- 4H-SiC, Ir replacing Si, 4H polytype, charge -2, spin 3/2, on the hexagonal site of Si, about C3v symmetry, nucleus: Si with 4 C at 1.83 to 1.90 Å, 3.07 Å from the atom with the most spin, mean of 6 alike: r²SCAN on HSE06 geometries (remark: the isotropic part lacks core polarization) Fermi-contact hyperfine coupling a for silicon-29 -5.61 MHz, axial component b of the ²⁹Si hyperfine tensor (A∥ = a + 2b) -0.23 MHz
- a-InGaZnO (In:Ga:Zn = 5:1:6), Zn atom (neighbours O at 1.97, 1.99 and 2.05 Å; H at 1.64 Å; nearest metal Zn at 2.83 Å; 1.64 Å from the defect) at interstitial H (charge -1; as H on metal; nearest metals Zn at 1.6 Å, In at 2.0 Å, In at 3.3 Å, In at 3.3 Å and Zn at 3.4 Å): LAK on r²SCAN geometries (remark: such values missed their lab check; a learned potential made the glass; usually not the lowest form at this charge) ⁶⁷Zn NMR quadrupolar coupling parameter C_Q -16.2 MHz, ηQ 0.85
- Mo₃Si in No. 223, Br in an interstitial position, p(HBr) = p(H₂) = 1 bar, assuming no compound formation: RPBE on rescaled r²SCAN geometries (remark: not checked against measurements; the small cell strains the interstitial, raising its energy) log₁₀ solubility of Br (Br/host atomic ratio) at 100 °C -144.2, log₁₀ solubility of Br (Br/host atomic ratio) at 400 °C -82.3, log₁₀ solubility of Br (Br/host atomic ratio) at 800 °C -53.6
- a single P adatom on bare RuAl(110): transition-state theory on rev-vdW-DF2 (remark: the same calculation in r2SCAN+rVV10 missed its lab check on barriers) Γ_hop per path in the easiest direction at 25 °C 1.8e-07 s⁻¹, Γ_hop per path in the easiest direction at 100 °C 0.0014 s⁻¹, Γ_hop per path in the easiest direction at 250 °C 42 s⁻¹, Γ_hop per path in the easiest direction at 400 °C 12000 s⁻¹
- gaseous Ru(OH)4, name: tetrahydroxoruthenium: binary-encounter-Bethe (BEB) theory on G0W0 levels//ωB97X-D3(BJ) (remark: not checked against measurements) maximum total EI cross section 14.0 Å², electron energy at which the ionization cross section peaks 90 eV
- metathesis reaction RhCl₃ + In(CH₃)₃ → Rh(CH₃)Cl₂ + In(CH₃)₂Cl in the gas phase: CCSD(T)//ωB97X-D3(BJ) (remark: not checked against measurements; a ground state's spin is unsure; a large T1 diagnostic) enthalpy of reaction at 298 K -154.9 kJ/mol
- diffusion of the interstitial Cu along the Σ13 (31-40) twin boundary in WC-type TaN: GGA-PBEsol (remark: not checked against measurements; a path might leave an antisite behind) lowest-direction migration energy relative to bulk -1.86 eV, migration barrier in the easiest direction minus the bulk's, plus the segregation energy -7.35 eV
- additional Sc atom in organosilicate glass (SiCOH) containing one CH3 group for every three Si, charge state +2, EF at midgap, averaged over the lowest-energy site of each cell: r²SCAN+rVV10 on r²SCAN geometries (remark: not checked against measurements; the glass is a bond-switching model) formation energy in the Sc-rich limit (bulk Sc reference) 0.50 eV, solution energy (atomic Sc reference) -3.70 eV